(100)-oriented Rb3O4F surface (I4/mmm, no. 139), 10.1 Å thick by DFT-PBEsol => work function 3.62 eV
Zr4Se7S (R3m) by DFT-r2SCAN => G_VRH 25.93 GPa, polycrystalline Young's modulus (Hill) 63.90 GPa, ZrS2–ZrSe2 mixing energy (Fd-3m endmembers as reference) 0.583 meV atom⁻¹, ν (Hill average) 0.232, longitudinal sound speed in the polycrystalline material 3.857 km s⁻¹, vt (polycrystal) 2.278 km s⁻¹
(100)-oriented CdZn4Se4Te surface (I-4m2, no. 119), 6.2 Å thick by DFT-HSE06 => calculated energy band gap 2.33 eV
MnPd2Ga (P4/mmm, no. 123), Va_{Mn}^0, 32-atom simulation cell, with respect to the elemental phases by DFT-HSE06 (remark: doubtful: it includes the strain energy of another functional's geometry) => E_form 0.79 eV
TaIr7 (Fm-3m, no. 225), Va_{Ir}^0 (next to 10 Ir and 2 Ta), 32 atoms/cell by r²SCAN+SOC => density of states N(E) averaged over approximately EF ± 0.4 eV 0.766 states/eV per atom
YInZnS3 (Cmcm, no. 63), Al_{Zn}, 1 of 6 replaced by DFT-HSE06 (remark: doubtful: it includes the strain energy of another functional's geometry) => substitution energy 0.57 eV
TaNbVW, film, in (110) orientation,, ca. 11 Å thick, outermost niobium exchanged for hafnium by SCAN+rVV10 => work function 4.70 eV
orthorhombic perovskite strontium hafnium oxide (Pnma, no. 62), Mn_{Hf}, 1 of 8 replaced by DFT-r2SCAN => cell parameter a 5.736 angstrom, cell length b 8.108 angstrom, c 5.734 angstrom, mean dopant-site bond length (CN = 6) 1.949 angstrom, ΔV_atom/V_atom -2.335 %
Zr2IrGa3 (R-3m, no. 166) by DFT-r2SCAN => cell parameter a 5.235 angstrom, c 12.69 angstrom, D_calc 9.658 g/cm^3, mean nearest-neighbour distance 2.734 angstrom, average nearest-neighbor distance around Zr (CN = 16) 3.093 angstrom
La4PdAg3 (P4/mmm, no. 123), Pt_{Ag} (14-fold site), 1 of 12 replaced by SG4 => density of states N(E) averaged over approximately EF ± 0.4 eV 0.986 states/eV per atom
Nb8Pt, (110) film, about 14 Å thick, with Ti for the outermost Nb by DFT-r2SCAN => work function 4.44 eV
InGa2AlP4 (P1, no. 1), In_{Al}^0, 48-atom simulation cell, with respect to the elemental phases by DFT-PBEsol => E_form 0.82 eV
(110)-oriented BaCuGa2 surface (Cmcm, no. 63), 7.8 Å thick by DFT-HSE06 => density of states N(E) averaged over approximately EF ± 0.2 eV 0.570 states/eV per atom
KCaBiI6 (P312, no. 149) by DFT-PBEsol (remark: doubtful) => harmonic average of the effective mass of holes over crystal directions 2.248 m0
BeZnS2 (Pmn21, no. 31) by DFT-PBEsol => cell volume per atom 16.6 Å3/atom
Hf2VTe6 (P-1, no. 2), In_{V}, 1 of 4 replaced by PBEsol+DMFT => maximum dynamically screened moment of a d shell in the paramagnetic state 1.944 μB, largest instantaneous d-shell magnetic moment 2.502 μB